Calculated properties

Formula & Symmetry & System & Functional & Remark & Result \\
\hline
orthorhombic MoP$_{2}$ & Cmc2$_{1}$ & under uniaxial strain of -0.5% in the [100] direction & DFT (LDA) & - & DOS within ~0.2 eV of E$_{F}$ 0.173 states/eV per atom \\
cubic Ba$_{2}$ScHfO$_{6}$ & Fm$\bar{3}$m & - & WC & - & DOS within ~0.2 eV of E$_{F}$ 0.742 states/eV per atom \\
rhombohedral Sc$_{2}$Ir$_{3}$Ga & R$\bar{3}$m & - & DFT-HSE06 & - & DOS within ~0.2 eV of E$_{F}$ 0.470 states/eV per atom \\
AuCu & Pm-3m & - & DFT-r2SCAN & - & DOS within ~0.2 eV of E$_{F}$ 0.274 states/eV per atom; ⟨v$_{F}$⟩ 13.03 10⁵ m/s; direction-averaged Drude plasma frequency 9.022 eV; ⟨ρλ⟩ (orientational average) 7.713 10⁻¹⁶ Ω m² \\
tetragonal InBi & P4/nmm & - & DFT (LDA) & - & DOS within ~0.2 eV of E$_{F}$ 0.268 states/eV per atom; ⟨v$_{F}$⟩ 6.599 10⁵ m/s \\
TiAl7 & P2/m & - & DFT-r2SCAN & doubtful & DOS within ~0.2 eV of E$_{F}$ 0.485 states/eV per atom \\
cubic Mg$_{6}$ZnAl & Pm$\bar{3}$ & - & DFT-HSE06 & doubtful & DOS within ~0.2 eV of E$_{F}$ 0.269 states/eV per atom \\
trigonal RhAg & P$\bar{3}$m1 & with the lattice vectors of RhPd & DFT-r2SCAN & - & DOS within ~0.2 eV of E$_{F}$ 0.989 states/eV per atom; ⟨v$_{F}$⟩ 3.711 10⁵ m/s; direction-averaged Drude plasma frequency 6.208 eV; basal-plane Drude plasma energy ħω_p 6.544 eV; bare c-axis plasma frequency ω$_{p}$,c 5.472 eV; ⟨ρλ⟩ (orientational average) 7.968 10⁻¹⁶ Ω m² \\
ScTaP2 & P4/mmm & - & r2SCAN+SOC & - & DOS within ~0.2 eV of E$_{F}$ 0.480 states/eV per atom; ⟨v$_{F}$⟩ 6.941 10⁵ m/s \\
monoclinic Cu$_{2}$HgSnSe$_{3}$Te & Cm & ε$_{biax}$ = -1.5% in the (010) plane & DFT (LDA) & - & DOS within ~0.2 eV of E$_{F}$ 0.086 states/eV per atom; strain-induced change in total energy 3.069 meV/atom; avg. in-plane stress (+ = tension) -1.308 GPa \\
ScZrTi2As2 & I4mm & - & DFT (LDA) & - & DOS within ~0.2 eV of E$_{F}$ 0.729 states/eV per atom \\
Ba2MgPd & R3m & - & DFT (LDA) & - & DOS within ~0.2 eV of E$_{F}$ 0.693 states/eV per atom; ⟨v$_{F}$⟩ 3.377 10⁵ m/s \\
orthorhombic W$_{3}$Ir$_{5}$ & Amm2 & with the lattice vectors of V$_{3}$Ir$_{5}$ & MS-PBEl & - & DOS within ~0.2 eV of E$_{F}$ 0.496 states/eV per atom \\
monoclinic HfVSe$_{2}$Te$_{2}$ & P2/m & - & HSE06+D3(BJ) & - & DOS within ~0.2 eV of E$_{F}$ 0.202 states/eV per atom; spin polarisation in the vicinity of the Fermi level 24.44 %; highest spin magnetic moment among all atomic sites 1.922 μB \\
cubic Ti$_{2}$MoPd & Fm$\bar{3}$m & - & OFR2 & - & DOS within ~0.2 eV of E$_{F}$ 0.426 states/eV per atom; ⟨v$_{F}$⟩ 3.676 10⁵ m/s \\
ZnInGa3 & Cm & - & DFT-PBEsol & - & DOS within ~0.2 eV of E$_{F}$ 0.369 states/eV per atom \\
Mo2InC & P-6m2 & - & BLYP & - & DOS within ~0.2 eV of E$_{F}$ 0.595 states/eV per atom; ⟨v$_{F}$⟩ 3.523 10⁵ m/s \\
rhombohedral CGeSi$_{8}$ & R3m & - & GFN1-xTB (tight binding) & - & DOS within ~0.2 eV of E$_{F}$ 0.049 states/eV per atom \\
PtAg3 & Pm-3m & at 8 GPa & OFR2 & - & DOS within ~0.2 eV of E$_{F}$ 0.282 states/eV per atom; ⟨v$_{F}$⟩ 8.597 10⁵ m/s \\
cubic TiCu$_{3}$ & Fm$\bar{3}$m & with the lattice vectors of VCu$_{3}$ & r2SCAN+SOC & - & DOS within ~0.2 eV of E$_{F}$ 0.655 states/eV per atom \\
trigonal Zr$_{3}$NbGa$_{2}$N$_{2}$ & P3m1 & - & DFT-r2SCAN & - & DOS within ~0.2 eV of E$_{F}$ 0.457 states/eV per atom \\
tetragonal YPt$_{5}$Al$_{2}$ & I4/mmm & - & DFT (LDA) & - & DOS within ~0.2 eV of E$_{F}$ 0.216 states/eV per atom \\
A15 Ta$_{3}$Au & - & ε = +1% along [001], all other strain components zero & PBEsol+SOC & - & DOS within ~0.2 eV of E$_{F}$ 1.366 states/eV per atom \\
rhombohedral CdSnAsSb & R3m & under uniaxial strain of +1.5% in the [0001] direction & BLYP & - & DOS within ~0.2 eV of E$_{F}$ 0.101 states/eV per atom; strain-induced change in total energy 1.201 meV/atom; σ$_{uniaxial}$ (tensile > 0) 0.702 GPa \\
A15 V$_{3}$Pt & - & under uniaxial strain of -0.75% in the [110] direction & HISS & - & DOS within ~0.2 eV of E$_{F}$ 0.814 states/eV per atom; strain-induced change in total energy 0.634 meV/atom; σ$_{uniaxial}$ (tensile > 0) -2.100 GPa \\
rhombohedral Ga$_{2}$AsSb & R$\bar{3}$m & - & DFT-r2SCAN & - & DOS within ~0.2 eV of E$_{F}$ 0.433 states/eV per atom; ⟨v$_{F}$⟩ 9.741 10⁵ m/s; Hill-averaged shear modulus G$_{H}$ 28.64 GPa; Young's modulus (Voigt–Reuss–Hill average) 75.63 GPa; elastic stiffness c11 110.7 GPa; elastic stiffness c12 49.30 GPa \\
rhombohedral LaBr$_{2}$ & R3m & ε$_{biax}$ = +1.2% in the (0001) plane & vdW-DF3-opt1 & doubtful: the average over energy may be far from the value at the Fermi level itself, and can even change the other way & DOS within ~0.2 eV of E$_{F}$ 1.488 states/eV per atom \\
tetragonal BaAl$_{2}$AuZn & I4mm & - & HISS & - & DOS within ~0.2 eV of E$_{F}$ 0.423 states/eV per atom \\
rhombohedral Hf$_{3}$N & R$\bar{3}$c & - & vdW-DF3-opt2 & - & DOS within ~0.2 eV of E$_{F}$ 0.711 states/eV per atom \\
BaSrPtSi & R3m & - & DFT-HSE06 & - & DOS within ~0.2 eV of E$_{F}$ 0.631 states/eV per atom; ⟨v$_{F}$⟩ 2.718 10⁵ m/s \\
orthorhombic Ti$_{3}$Sb & Cmcm & - & DFT-PBEsol & - & DOS within ~0.2 eV of E$_{F}$ 1.141 states/eV per atom; Hill-averaged shear modulus G$_{H}$ 30.09 GPa; Young's modulus (Voigt–Reuss–Hill average) 83.85 GPa; Voigt-Reuss-Hill Poisson ratio ν$_{VRH}$ 0.393; isotropic aggregate V$_{P}$ 5.154 km/s; S-wave velocity of the polycrystalline material 2.161 km/s \\
TiAlO3 & R-3 & - & PBEsol+SOC & - & DOS within ~0.2 eV of E$_{F}$ 0.391 states/eV per atom; highest spin magnetic moment among all atomic sites 0.830 μB; highest atom-resolved orbital moment m$_{L}$ in absolute value 0.016 μB \\